Sn₄Si₄CGe₇ (space group #1), In-on-Si substitution (site 4 of 4), site fraction 1/8; HSE; substitution energy: 0.52 eV
ordered In₀.₂₅Ga₀.₇₅P₀.₅As₀.₅ (space group #25), Pb-on-In substitution (next to 2 As and 2 P), site fraction 1/4; HSE (remark: doubtful: it includes the strain energy of another functional's geometry); substitution energy: 1.93 eV
Ca3Mg7Zn4 (space group C2/m), Cd substituting for Mg (3-fold site), 1 in 21; SevenNet-0 (machine-learned potential); substitution energy: -0.25 eV
ZnLaSi (space group #194), In-on-Si substitution, site fraction 1/12; PET-OMat-S (machine-learned potential); substitution energy: 0.94 eV
Ga₂ZnSc₃ (space group #164), Pb-on-Ga substitution (site 2 of 3), site fraction 1/12; LDA (remark: doubtful: it includes the strain energy of another functional's geometry); substitution energy: 0.77 eV
LiNbO3-type zinc metatitanate (space group #161), Be-on-Zn substitution, site fraction 1/8; MACE-MPA-0 (machine-learned potential); substitution energy: -1.42 eV
hexagonal beta-CuCNS, Se-on-N substitution, site fraction 1/8; r²SCAN; substitution energy: 3.07 eV
ordered Mg₀.₅Zn₀.₅S₀.₆₂₅Te₀.₃₇₅ (space group #156), Br-on-Te substitution (site 3 of 3), site fraction 1/9; MACE-MPA-0+D3(BJ) (machine-learned potential); substitution energy: -1.65 eV